At the r2SCAN molecular dynamics level, one impact of a neutral 75 eV Ar atom on fluorinated m-HfO$_{2}$(-111) (18.3 F/nm²) (normal impact, in-plane distance from the aim point 1.14 Å for F (height 1.0 Å) and 1.30 Å for Hf (depth 0.5 Å), sample at 0 K, depths referenced to the topmost host atom, negative outward) (remark: one trajectory, not a mean) shows an instantaneous penetration depth of the projectile at 0.7 fs of -4.00 Å, an instantaneous penetration depth of the projectile at 4.1 fs of -3.35 Å, an instantaneous penetration depth of the projectile at 7.5 fs of -2.70 Å, an instantaneous penetration depth of the projectile at 11 fs of -2.05 Å, an instantaneous penetration depth of the projectile at 14.7 fs of -1.41 Å and an instantaneous penetration depth of the projectile at 18.8 fs of -0.79 Å.

According to r2SCAN molecular dynamics, one impact of a neutral 25 eV He atom on pristine W(100) (normal incidence, impact line 1.21 Å from one top W atom and 1.58 Å from another top W atom, slab at 0 K, at peak force on the projectile) (remark: the slab is thin for this impact; one trajectory, not a mean) has a depth of the incident particle beneath the highest host atom (negative when above) of 7.34 Å.

According to r2SCAN molecular dynamics, one impact of a neutral 25 eV H atom on restructured variant of non-crystalline Si$_{3}$N$_{4}$ carrying both NH and F (incident at 0° to the surface normal, trajectory 1.77 Å from H (height 0.7 Å above the top) and 1.30 Å from a top-level N, 0 K slab, depth zero at the host's highest atom and increasing inward) (remark: one trajectory, not a mean; a learned potential made the glass) has an instantaneous penetration depth of the projectile at 5.7 fs of 0.79 Å, an instantaneous penetration depth of the projectile at 6.2 fs of 0.90 Å, an instantaneous penetration depth of the projectile at 18 fs of 2.05 Å, an instantaneous penetration depth of the projectile at 31 fs of 2.65 Å, an instantaneous penetration depth of the projectile at 44.4 fs of 2.98 Å and an instantaneous penetration depth of the projectile at 58.4 fs of 4.43 Å.

According to r2SCAN molecular dynamics, one impact of a neutral 4 eV Xe atom on pristine Pt(111) (incident angle 45° (0° = normal), undeflected path 0.89 Å from one Pt and 1.11 Å from a second, both in the top layer, sample at 0 K, depths referenced to the topmost host atom, negative outward) (remark: one trajectory, not a mean) has an instantaneous penetration depth of the projectile at 148.4 fs of -2.06 Å, an instantaneous penetration depth of the projectile at 178.4 fs of -2.19 Å, an instantaneous penetration depth of the projectile at 214.4 fs of -2.60 Å, an instantaneous penetration depth of the projectile at 250.4 fs of -3.06 Å, an instantaneous penetration depth of the projectile at 322.4 fs of -4.00 Å and an instantaneous penetration depth of the projectile at 358.4 fs of -4.46 Å.

According to r2SCAN molecular dynamics, one impact of a neutral 50 eV Ar atom on clean TiN(100) (incident at 30° from the normal, on a line that passes 0.06 Å from N at the top and 1.98 Å from Ti 0.2 Å below the top, slab at 0 K, depths below the host's highest atom, negative above it) (remark: one trajectory, not a mean) has an instantaneous penetration depth of the projectile at 0.8 fs of -4.03 Å, an instantaneous penetration depth of the projectile at 5 fs of -3.46 Å, an instantaneous penetration depth of the projectile at 9.2 fs of -2.90 Å, an instantaneous penetration depth of the projectile at 13.4 fs of -2.34 Å, an instantaneous penetration depth of the projectile at 17.6 fs of -1.78 Å and an instantaneous penetration depth of the projectile at 22.1 fs of -1.23 Å.

At the r2SCAN molecular dynamics level, one impact of a neutral 25 eV Ar atom on Si(100)-(2×1), with one OH and one H on each dimer, and every OH on the same side of the row, after 3.4 exchanges per nm² of OH for Cl (normal impact, in-plane distance from the aim point 1.39 Å for Cl (height 1.9 Å) and 1.74 Å for Si (depth 0.1 Å), sample at 0 K, depths referenced to the topmost host atom, negative outward) (remark: one trajectory, not a mean) shows an instantaneous penetration depth of the projectile at 40.7 fs of -1.62 Å, an instantaneous penetration depth of the projectile at 89.3 fs of 0.94 Å, an instantaneous penetration depth of the projectile at 242.2 fs of 0.92 Å, an instantaneous penetration depth of the projectile at 384.9 fs of -0.89 Å and an instantaneous penetration depth of the projectile at 521.5 fs of -3.81 Å.

According to r2SCAN molecular dynamics, one impact of a neutral 25 eV Ar atom on Cl/Ge(100)-(2×1) (two Cl per dimer, one on each atom) (perpendicular incidence, path 0.71 Å from one Ge lying 2.6 Å below the top and 1.29 Å from a second Ge lying 4.0 Å below the top, slab temperature 0 K, depths referenced to the highest host atom, positive downward) (remark: one trajectory, not a mean) has an instantaneous penetration depth of the projectile at 37.6 fs of -0.96 Å, an instantaneous penetration depth of the projectile at 43.7 fs of -0.32 Å, an instantaneous penetration depth of the projectile at 61.6 fs of 1.13 Å, an instantaneous penetration depth of the projectile at 120.4 fs of -0.55 Å, an instantaneous penetration depth of the projectile at 174.4 fs of -2.60 Å and an instantaneous penetration depth of the projectile at 228.4 fs of -4.69 Å.

According to r2SCAN molecular dynamics, one impact of a neutral 25 eV Ar atom on α-cristobalite SiO$_{2}$(101) with 4.9 OCH$_{3}$ per nm² (normally incident, aim offset 0.1 Å from the highest Si atom, line passing H (1.9 Å above the top) at 1.24 Å and C (0.8 Å above the top) at 1.33 Å, slab 0 K, depth origin at the host's highest atom, increasing downward, negative above) (remark: one trajectory, not a mean) has an instantaneous penetration depth of the projectile at 1.2 fs of -4.58 Å, an instantaneous penetration depth of the projectile at 7.1 fs of -3.93 Å, an instantaneous penetration depth of the projectile at 13 fs of -3.28 Å, an instantaneous penetration depth of the projectile at 19 fs of -2.65 Å, an instantaneous penetration depth of the projectile at 25.2 fs of -2.03 Å and an instantaneous penetration depth of the projectile at 33 fs of -1.36 Å.

According to r2SCAN molecular dynamics, one impact of a neutral 35 eV Ar atom on pristine Cu(111) (incident perpendicular to a 0 K slab, targeted 0.1 Å from the middle of the widest opening between the top atoms, undeflected path passing 1.36 Å from one top Cu atom and 1.47 Å from another, depths positive below and negative above the uppermost host atom) (remark: one trajectory, not a mean) has an instantaneous penetration depth of the projectile at 1 fs of -3.72 Å, an instantaneous penetration depth of the projectile at 6 fs of -3.07 Å, an instantaneous penetration depth of the projectile at 11 fs of -2.42 Å, an instantaneous penetration depth of the projectile at 16.1 fs of -1.77 Å, an instantaneous penetration depth of the projectile at 21.4 fs of -1.13 Å and an instantaneous penetration depth of the projectile at 26.3 fs of -0.62 Å.

According to r2SCAN molecular dynamics, one impact of a neutral 50 eV Ar atom on bare amorphous Al2O3 (incident along the normal, aimed at a point 0.1 Å from the highest Al atom, on a line that passes 0.10 Å from Al 0.5 Å below the top and 1.69 Å from O at the top, slab at 0 K, depths below the host's highest atom, negative above it) (remark: one trajectory, not a mean; a learned potential made the glass) has an instantaneous penetration depth of the projectile at 0.8 fs of -3.37 Å, an instantaneous penetration depth of the projectile at 5 fs of -2.72 Å, an instantaneous penetration depth of the projectile at 9.2 fs of -2.07 Å, an instantaneous penetration depth of the projectile at 13.4 fs of -1.43 Å, an instantaneous penetration depth of the projectile at 18.6 fs of -0.73 Å and an instantaneous penetration depth of the projectile at 19.5 fs of -0.65 Å.

According to r2SCAN molecular dynamics, one impact of a neutral 5 eV Cl atom on freestanding graphene (incident along the normal, aimed at a point 0.1 Å from the highest C atom, on a line that passes 0.10 Å from C at the top and 1.36 Å from C at the top, slab at 0 K, depths below the host's highest atom, negative above it) (remark: one trajectory, not a mean) has an instantaneous penetration depth of the projectile at 1.3 fs of -3.43 Å, an instantaneous penetration depth of the projectile at 12.2 fs of -2.79 Å, an instantaneous penetration depth of the projectile at 23.1 fs of -2.18 Å, an instantaneous penetration depth of the projectile at 36.7 fs of -1.56 Å, an instantaneous penetration depth of the projectile at 38.6 fs of -1.52 Å and an instantaneous penetration depth of the projectile at 78.2 fs of -2.06 Å.

At the r2SCAN molecular dynamics level, one impact of a neutral 25 eV O atom on pristine Ru(0001) (at normal incidence, aiming point 0.1 Å from the highest Ru atom, line of incidence 0.10 Å from surface Ru and 1.48 Å from Ru at a depth of 2.0 Å, substrate at 0 K, depths relative to the highest substrate atom, positive into the substrate) (remark: the pseudopotentials make the closest collision's repulsion too high; one trajectory, not a mean) shows an instantaneous penetration depth of the projectile at 22.3 fs of -2.25 Å.